Computed values

compound; case; functional; remark; result
Zn_5 on NH-terminated TiN(111), NH filling every site of the next N layer; most favorable adsorption geometry found, cluster unreacted with the surface; DFT (PBEsol); "the same calculation in r2SCAN+rVV10 missed its lab check; an idealized termination"; "island binding energy per atom with respect to well-separated adatoms (> 0 if bound) 0.47 eV; detachment energy of one atom to an isolated adatom 0.68 eV; energy per atom relative to the bulk metal 0.98 eV; cohesive energy per atom of the adsorbed cluster, including its bonding to the surface, vs. free atoms (positive = bound) 0.60 eV"
a 4-atom Ru cluster on α-cristobalite SiO2(101) with 4.9 Cl per nm²; lowest form found, unreacted with the surface; DFT (PBEsol); "the same calculation in r2SCAN+rVV10 missed its lab check; may include a change of the surface itself; rests on an intact structure that is metastable against reacting with the surface"; "island binding energy per atom with respect to well-separated adatoms (> 0 if bound) 2.37 eV; detachment energy of one atom to an isolated adatom 4.42 eV; energy per atom relative to the bulk metal 3.86 eV; cohesive energy per atom of the adsorbed cluster, including its bonding to the surface, vs. free atoms (positive = bound) 3.91 eV"
5-atom Re cluster adsorbed on Si(111) whose top Si atoms each carry one CH3; most favorable adsorption geometry found, cluster unreacted with the surface; r²SCAN+rVV10; "this method missed its lab check; rests on an intact structure that is metastable against reacting with the surface"; "island binding energy per atom with respect to well-separated adatoms (> 0 if bound) 3.46 eV; energy to split into supported clusters of 3 and 2 atoms 6.80 eV"
3-atom niobium cluster supported on clean CoSi2(111) with Si-Co-Si trilayer termination; most favorable adsorption geometry found, cluster unreacted with the surface; RPBE; "the same calculation in r2SCAN+rVV10 missed its lab check; a much lower form counts as reacted only by a slightly stretched bond; rests on an intact structure that is metastable against reacting with the surface"; "island binding energy per atom with respect to well-separated adatoms (> 0 if bound) -0.73 eV; detachment energy of one atom to an isolated adatom -0.11 eV; energy per atom relative to the bulk metal 0.28 eV; cohesive energy per atom of the adsorbed cluster, including its bonding to the surface, vs. free atoms (positive = bound) 6.10 eV"
a 4-atom Re cluster on bare NiAl(110); lowest form found, unreacted with the surface; r²SCAN+rVV10; this method missed its lab check; "island binding energy per atom with respect to well-separated adatoms (> 0 if bound) 1.67 eV; detachment energy of one atom to an isolated adatom 3.10 eV; energy per atom relative to the bulk metal 2.19 eV; cohesive energy per atom of the adsorbed cluster, including its bonding to the surface, vs. free atoms (positive = bound) 5.77 eV; energy to split into supported clusters of 2 and 2 atoms 3.73 eV"